With DFT-PBEsol, we obtain for C atom occupying an interstitial site at the asymmetric Σ23 (5 -14 3)/(-5 -13 6) interface between bcc Mo grains misoriented by 40.5° (site ranked 43 of 82 by stability with a machine-learned interatomic potential (1 = most stable), 0.66 solute atoms/nm²) (remark: not checked against measurements) an E_seg relative to the most stable site in bulk Mo (negative if bound) of -1.17 eV.